Computed values

compound, symmetry, theory, average effective mass of holes parallel to the layers from HSE06 [m0]
rhombohedral LiSTl, "R-3m, rhombohedral", hybrid DFT (HSE06), 1.21
RhSCl, P63mc, hybrid DFT (HSE06), 2.33
trigonal O8S2Si, "P-3, trigonal", hybrid DFT (HSE06), 5.18